Ba2Bi2O2Te3 (C2/m, #12) by DFT-PBEsol → isotropic shear modulus μ (Hill approximation) 20.18 GPa, Young's modulus (Voigt–Reuss–Hill average) 50.91 GPa, ν (Hill average) 0.261, longitudinal wave velocity of the polycrystalline aggregate 2.994 km s⁻¹, polycrystalline transverse sound velocity 1.702 km s⁻¹
Li2TlGaTe4 (I-4, #82), uniaxial strain ε = +1% along [001] by r2SCAN0 → computed band gap 2.42 eV
MgMnC2O6 (R-3) by M08-SO → magnetic moment 0.50 Bohr magnetons per atom
Ge4PbC3 (P3m1, #156), in the unit cell of Ge4SnC3 by GFN1-xTB (tight binding) → near-Fermi-level density of states (DOS, window half-width ≈ 0.2 eV) 0.135 states/eV per atom
Y2B2O4SeS (Cm, #8) by DFT-HSE06 → volume per atom 19.0 Å³ per atom
Ga3AlP3N (Pmm2) by DFT-HSE06 → volume per atom 17.5 Å³ per atom
InSbO3 (R3m, #160) by r2SCAN+rVV10 → volume per atom 15.5 Å³ per atom
SrMgOTe (P63mc, #186) by vdW-DF2 → θ_D from the mean sound velocity 266.5 K
NaTe (R3m, #160) by DFT-PBEsol → volume per atom 31.4 Å³ per atom
Ba2PtH4 (I4/mmm, #139), in the unit cell of Sr2PtH4 by DFT-PBEsol (remark: without LO-TO splitting) → ω_max(Γ) 1960 cm⁻¹
MAX-phase Ti2AlN, -1% (0001) biaxial strain by DFT-PBEsol → near-Fermi-level density of states (DOS, window half-width ≈ 0.2 eV) 0.454 states/eV per atom, E_strained − E_unstrained 2.922 meV/atom, mean in-plane stress σ_∥ (positive = tensile) -3.615 GPa
Mg2LaZn2 (I4/mmm, #139) by DFT-r2SCAN → near-Fermi-level density of states (DOS, window half-width ≈ 0.2 eV) 0.780 states/eV per atom
Ca2NbO3 (C2/m, #12) by HSEsol → volume per atom 11.9 Å³ per atom
V3Ga (Pm-3n, #223), in the unit cell of Nb3Ga by DFT-PBEsol → magnetic moment 0.46 Bohr magnetons per atom
ZrSeTe (P-3m1, #164) by HSE06+D3(BJ) → volume per atom 25.7 Å³ per atom
Li2In2Se3Te (C2), on the lattice of Li2Ga2Se3Te by SCAN → computed minimum direct band gap 2.056 eV